We ran N12 on Au substituting for Ag (next to 1 Ag, 1 In and 7 La) in La3Ag3In (space group P-1) (1 in 12) and found that its DOS within ~0.4 eV of E_F is 1.305 states/eV per atom.
When a neutral tellurium monovacancy (VTe) (next to 2 Bi and 4 In) in In3BiTe4 (space group I4/mmm) (32-atom host supercell) is calculated with hybrid DFT (HSE06), the DOS within ~0.4 eV of E_F is 0.346 states/eV per atom.
When a neutral gallium monovacancy (VGa) in Hf4GaN2 (space group P2_1/m) (28-atom host supercell) is calculated with r2SCAN+D3(BJ), the DOS within ~0.4 eV of E_F is 0.324 states/eV per atom.
When Ti10Ga3As3 (space group P-62m) is calculated with rev-vdW-DF2, the DOS within ~0.4 eV of E_F is 0.803 states/eV per atom.
When cadmium replacing aluminum (CdAl) (site 7 of 7) in Cu5Al11 (space group P4mm) (dopant: Cd, 9.09%) is calculated with r2SCAN+rVV10, the DOS within ~0.4 eV of E_F is 0.330 states/eV per atom.
We ran WC on SrPdAs (space group P6_3/mmc) (remark: doubtful) and found that its DOS within ~0.4 eV of E_F is 0.629 states/eV per atom.
We ran r2SCAN+SOC on a neutral aluminum self-interstitial (Al(i)) in HfPt5Al (space group P4/mmm) (28-atom host supercell) and found that its DOS within ~0.4 eV of E_F is 0.133 states/eV per atom.
When a neutral Sn vacancy in ScSnO2 (space group R-3m) (28-atom cell) is calculated with DFT (LDA), the DOS within ~0.4 eV of E_F is 0.103 states/eV per atom.
When a neutral yttrium antisite on the tin site (YSn) in YAlSn2 (space group P4/mmm) (32-atom host supercell) is calculated with TPSS, the DOS within ~0.4 eV of E_F is 0.506 states/eV per atom.
When a neutral vanadium monovacancy (v(V)) in V2Te3 (space group R-3c) (30-atom host supercell) is calculated with SCAN+rVV10, the DOS within ~0.4 eV of E_F is 0.749 states/eV per atom, the spin polarization around the Fermi energy is 0.37 %, the total spin moment m_s of the cell is 1.976 μ_B and the largest on-site spin moment is 2.193 μ_B.
We ran hybrid DFT (HSE06) on TiV3O8 (space group P1) and found that its DOS within ~0.4 eV of E_F is 0.000 states/eV per atom and its largest on-site spin moment is 0.835 μ_B.
When calcium replacing strontium (CaSr) (9-fold site) in Sr3Cu2O7 (space group I4/mmm) (site fraction 1/12) is calculated with DFT-PBEsol, the DOS within ~0.4 eV of E_F is 0.583 states/eV per atom.
When a neutral hafnium antisite on the zinc site (HfZn) (site 1 of 3) in HfPd6Zn5 (space group Cmmm) (36-atom host supercell) is calculated with DFT (r2SCAN), the DOS within ~0.4 eV of E_F is 0.389 states/eV per atom.
We ran r2SCAN+SOC on cadmium replacing silver (CdAg) in Ag2GaAl4 (space group R-3m) (site fraction 1/8) and found that its DOS within ~0.4 eV of E_F is 0.306 states/eV per atom.
We ran DFT (r2SCAN) on ScPt2Si2 (space group P4/nmm) and found that its DOS within ~0.4 eV of E_F is 0.443 states/eV per atom.
We ran vdW-DF-C09 on manganese replacing vanadium (Mn(V)) in ZrNbV4 (space group F-43m) (site fraction 1/16) and found that its DOS within ~0.4 eV of E_F is 1.410 states/eV per atom.
We ran hybrid DFT (HSE06) on gold replacing platinum (AuPt) (site 4 of 4) in La7RuPt4 (space group Cm) (site fraction 1/12) and found that its DOS within ~0.4 eV of E_F is 0.616 states/eV per atom.
When ScHf2NbCo8 (space group R3m) is calculated with hybrid DFT (HSE06), the DOS within ~0.4 eV of E_F is 0.804 states/eV per atom.
When a neutral magnesium antisite on the lanthanum site (MgLa) in MgLa2Sn9 (space group P4/mmm) (24-atom host supercell) is calculated with DFT (r2SCAN), the DOS within ~0.4 eV of E_F is 0.450 states/eV per atom.
When Sc substituting for Ir in IrGe4 (space group P3121) (16.7% Sc) is calculated with MS-PBEl, the DOS within ~0.4 eV of E_F is 0.313 states/eV per atom.
We ran optB88-vdW on a neutral Pd-on-Ta antisite in TaNb6Pd (space group I4/mmm) (32-atom cell) and found that its DOS within ~0.4 eV of E_F is 0.969 states/eV per atom.
When a neutral silicon monovacancy (VSi) in SrNi3Si2 (space group P6_3/mmc) (36-atom host supercell) is calculated with DFT (r2SCAN), the DOS within ~0.4 eV of E_F is 0.511 states/eV per atom.
We ran HISS on Zn substituting for Nb (12-fold site) in Nb5Te4 (space group I4/m) (1 in 25) and found that its DOS within ~0.4 eV of E_F is 0.288 states/eV per atom.
We ran HSEsol on La2Pt4Al3Si (space group P-4m2) and found that its DOS within ~0.4 eV of E_F is 0.475 states/eV per atom.